With rev-vdW-DF2, we obtain for solid Mo(C5H15N2Si)(NtBu)2Br (C5H15N2Si has SMILES CN(C)[N-][Si](C)(C)C) (molecular crystal (hypothetical), prototype: W analogue, space group: P21/c, f.u. per primitive cell: 4, disorder: approximated by an ordered model) a d_avg(Mo–Br) of 2.532 Å, a d_avg(Mo–N) of 1.937 Å, a shortest intermolecular d(C···H) of 2.74 Å, a closest approach of hydrogen atoms in different molecules of 2.24 Å, a shortest intermolecular d(Br···H) of 2.95 Å and a shortest intermolecular d(Mo···C) of 4.38 Å.